DFT results

formula & space group & system & theory & ⟨δ⟩ relative to CaSnO$_{3}$ or SnO$_{2}$ [mm/s] \\
\hline
Ru2 Sn7 Sr3 & Cmmm & 119Sn Mössbauer spectroscopy & r2SCAN & 2.13 \\
Ba1 Sn3 Sr1 & Cmcm & 119Sn Mössbauer spectroscopy & r2SCAN & 2.21 \\
Sr3Ag4Sn7 & C2/m & 119Sn Mössbauer spectrum & r2SCAN & 2.27 \\
Ca1 Ir1 Rh1 Sn2 & P4/nmm & 119Sn Mössbauer spectroscopy & r2SCAN & 1.60 \\
Co1 Sc2 Sn6 & Cmmm & 119Sn Mössbauer spectroscopy & r2SCAN & 2.02 \\
In2 Sn5 & R$\bar{3}$m & 119Sn Mössbauer spectroscopy & r2SCAN & 2.86 \\
Co4 Sn6 Zr1 & I$\bar{4}$2m & 119Sn Mössbauer spectroscopy & r2SCAN & 1.82 \\
ordered Cs$_{1.5}$Rb$_{0.5}$ZnSn & Pm & 119Sn Mössbauer spectroscopy & r2SCAN & 2.00 \\
P4 Sn3 & C2/m & 119Sn Mössbauer spectroscopy & r2SCAN & 2.23 \\
Ba3 Ga4 Sn7 & C2/m & 119Sn Mössbauer spectroscopy & r2SCAN & 2.47 \\
Ir2 Sc5 Sn4 & Pbam & 119Sn Mössbauer spectroscopy & r2SCAN & 1.86 \\
Au1 Ca2 Sn2 Zn1 & P$\bar{6}$m2 & 119Sn Mössbauer spectroscopy & r2SCAN & 1.81 \\
Co3 Ga1 Sn5 & C2/m & 119Sn Mössbauer spectroscopy & r2SCAN & 2.22 \\
La2CuSn3 & Cm & 119Sn Mössbauer spectrum & r2SCAN & 2.04 \\
Ag1 Pd4 Sn3 Sr2 & P$\bar{4}$m2 & 119Sn Mössbauer spectroscopy & r2SCAN & 1.85 \\
Ni1 Sn1 & P6/mmm & 119Sn Mössbauer spectroscopy & r2SCAN & 1.80 \\
Au1 Sb1 Sn2 & R3m & 119Sn Mössbauer spectroscopy & r²SCAN+rVV10 & 2.53 \\
Ag4 La2 Mg1 Sn3 & P$\bar{4}$m2 & 119Sn Mössbauer spectroscopy & r2SCAN & 1.77 \\
Ba2Au2Sn3 & Cmcm & 119Sn Mössbauer spectrum & r2SCAN & 2.10 \\
La2 Mn1 Pd3 Sn4 & P$\bar{4}$m2 & 119Sn Mössbauer spectroscopy & r2SCAN & 1.74 \\
Se1 Sn1 Te1 & Pmn2$_{1}$ & 119Sn Mössbauer spectroscopy & r²SCAN+rVV10 & 1.61 \\
C12 Co8 La21 Sn7 & Fm$\bar{3}$m & 119Sn Mössbauer spectroscopy & r2SCAN & 1.86 \\
skutterudite Sn$_{3}$Ir$_{2}$Te$_{3}$ & - & 119Sn Mössbauer spectroscopy & r²SCAN+rVV10 & 2.13 \\
Hf7Co2Sn2 & Imm2 & 119Sn Mössbauer spectrum & r2SCAN & 1.86 \\